Calculated properties

Crystal  Symmetry  Functional  Drude plasma energy ħΩ_p [eV]  rms band velocity at the Fermi level [×10⁵ m/s]  Product of resistivity and mean free path [×10⁻¹⁶ Ω m²]  Smallest principal plasma frequency [eV]  Maximum plasma frequency [eV]  ρλ product along the best axis [×10⁻¹⁶ Ω m²]
NdAu2Si2  I4/mmm  r2SCAN meta-GGA  5.13  8.97  17.1  5.06  5.17  16.1